First-principles data

At the r2SCAN+rVV10 level, Ga substituting for Pt (site 1 of 2) in SnPt3Se8 [C2/m] (1 in 6) (remark: doubtful: it includes the strain energy of another functional's geometry) shows an energy of substitution of 0.13 eV.
At the TPSS level, FrKScAgCl6 [F-43m] (remark: doubtful) shows an electron effective mass of 3.31 m₀.
According to LDA, CaBSi [P-6m2] has a ΔE$_{f}$ of -0.42 eV per atom.
According to r2SCAN+rVV10, Cl incorporated on the Te sublattice in TiFeTe [F$\bar{4}$3m] (1 in 16) has a net spin magnetic moment per cell of 0.995 Bohr magnetons and a maximum atom-resolved spin moment of 0.221 Bohr magnetons.